We ran r²SCAN+rVV10 on (NO2)8Tc(AsF6)7F6 (space group P1, #1) and found that its formation enthalpy is -1.69 eV per atom.